Simulation summary

[r2SCAN-D4/SMD//B3LYP-D4] F⁻ attack on a SiF3-OSi(OH)3 cluster representing SiO2 with Si–O bond rupture in aqueous medium, A-type (associative) path, +1 explicit H2O, 1 M etchant (remark: this method missed its lab check; with so few waters the separated reactants lie too high, so the etchant seems too reactive): Gibbs energy of the reactant complex relative to the separated reactants (25 °C) = -29.0 kJ/mol, Gibbs energy of the first transition state relative to the separated reactants (Si-F forms, 25 °C) = -27.4 kJ/mol, Gibbs energy of the first intermediate relative to the separated reactants (adduct, 25 °C) = -78.8 kJ/mol, Gibbs energy of the second transition state relative to the separated reactants (Si-O forms, 25 °C) = -55.8 kJ/mol, Gibbs energy of the second intermediate relative to the separated reactants (adduct, 25 °C) = -65.4 kJ/mol, Gibbs energy of the third transition state relative to the separated reactants (Si-O breaks and H transfer, 25 °C) = -14.5 kJ/mol
[r2SCAN+rVV10] hydroxylated hexagonal La2O3(0001), with 10.0 OH per nm², etch step HF(g) → F (on 1 La) + H (on 1 OH), with the surface's La-O parted (HF splitting its H-F bond, starting over La and O), 1.20 nm² slab model (remark: not checked against measurements; the surface has many forms, and lower ones may exist; the surface is metastable, as it has a lower form): adsorption energy before reaction (negative if bound) = -0.74 eV, reaction energy (from the separated reactants to the product) = -1.19 eV
[rev-vdW-DF2] step in which adsorbed Rh(CH2CHCH2)(CO)2 and adsorbed O react to give adsorbed Rh(CO)2 and adsorbed CH2CH(CH2)O on Rh(100) (remark: this method missed its lab check; the saddle is only one stage's, and another may be higher; a much lower path may exist; DFT didn't follow the whole path): activation barrier from the separately adsorbed reactants = 1.28 eV
[PBEsol ΔSCF on HSE06 geometries] SiO2 layer on the (1-100) surface of GaN, O atom (bonded to 1 Si at 1.61 Å and 1 Ga at 1.78 Å with an angle of 140°; 2.9 Å from the defect's centre; 1.2 Å into the amorphous SiO2 from the interface) at an N vacancy (charge +1; 0.6 Å into the GaN from the interface) in a stack (remark: atoms' shifts narrowly missed their lab check; one small model of the interface; atoms move off their sites): core-level O 1s binding-energy shift (relative to the same atom without the defect) = 0.68 eV, initial-state part of the O 1s shift (relative to the same atom without the defect) = 0.69 eV, final-state (screening) part of the O 1s shift (relative to the same atom without the defect) = -0.01 eV
[r2SCAN+rVV10] hydrogen-terminated germanium (111) with one hydrogen atom on each outermost germanium atom, C atom (in C3H9Si; bonded to 3 H and Si; one of 3 alike) of the adsorbed product of the step Ge-H* + SiMe3(NMe2) → Ge-SiMe3* + HNMe2, θ = 0.80 nm⁻² (remark: the product may have lower forms): bond length C-H = 1.09 Å, bond length C-Si = 1.87 Å, height above the adsorbate-free surface's top heavy atom = 3.2 Å
[LAK ΔSCF on r2SCAN geometries] a-In–Ga–Zn–O with cation ratio In:Ga:Zn = 5:1:3, O atom (of a hydroxyl; neighbours In at 2.20 Å (which has 5 O), In at 2.21 Å (6 O), Zn at 2.38 Å (5 O); H at 0.965 Å; 0.97 Å from the defect) at interstitial H (charge -1; as a hydroxyl; nearest metals Zn at 2.6 Å, Zn at 2.6 Å, In at 2.6 Å, In at 2.6 Å and Ga at 2.7 Å) (remark: a learned potential made the glass; metals trap two of the electrons, and in HSE06 such forms are almost never as stable as charge +1; includes a lasting rearrangement of the glass; without the cell's charged background, about 0.2 eV higher per unit of positive charge): core-level O 1s binding-energy shift (relative to its element's mean in the defect-free film) = 1.39 eV
[one-shot HSE06 on r2SCAN+rVV10 orbitals and geometries] unsupported (011) thin film of polar orthorhombic HfO2 (space group Pmn21) with a thickness of 5 metal-atom layers, indexed on a 3.4 × 5.1 × 3.8 Å cell, at -3% biaxial strain, bare, faces named by its polarization as cut (remark: not checked against measurements): energy of the equally strained crystal that it was cut from relative to the bulk monoclinic (P21/c) phase without strain = 223.0 meV per cation
[LAK on r2SCAN geometries] silicon-doped GaP (F-43m) with a dopant concentration of 7.7×10²⁰ atoms/cm³ (3.12% of the phosphorus replaced), neutral dopants on a regular lattice, r2SCAN cell of the dopant-free crystal, SOC off (remark: the same calculation in HSE06 missed its lab check): optical effective mass (undoped host with as many holes in rigid bands) = 0.486 m_e, unscreened plasma energy (undoped host with as many holes in rigid bands) = 1.48 eV